Simulation summary

Q: What does WC give for Zr2Bi (I4/mmm) (on the lattice of Ti2Bi)?
A: The average DOS within approximately ±0.2 eV of the Fermi level is 0.829 states/eV per atom.

Experimentally, AlAs (zincblende, F-43m) has a smallest direct gap of 3.14 eV (300 K, transmission).
Q: What does HSE06 give for AlAs (aluminium arsenide) (P4_2/mnm)?
A: The computed minimum direct band gap is 2.317 eV.